Compound & Symmetry & System & Functional & Remark & Result \\
\hline
C15 LaRh2 & Fd-3m & r2SCAN structure & r2SCAN with spin–orbit coupling + Boltzmann transport with a constant mean free path & the same calculation in r2SCAN missed its lab check & Hall carrier density at 295 K from the absolute value of the average Hall coefficient 2.47 ×10²² cm⁻³; 295 K Hall mobility per nm of MFP 1.39 cm² V⁻¹ s⁻¹ \\
a shorted capacitor of polar (Pca21) Hf0.5Zr0.5O2 (111) between Ru(0001) electrodes & - & 6 cation planes thick, ordered alloy, at -1% biaxial strain, hcp Ru strained to fit the film, abrupt single-domain model, polarization counted from cubic fluorite & PBEsol on r2SCAN+rVV10 geometries & the same calculation in r2SCAN+rVV10 missed its lab check; includes any change in the interface's bonding & switching-induced shift of the electron injection barrier (P away from minus toward the electrode) -0.20 eV \\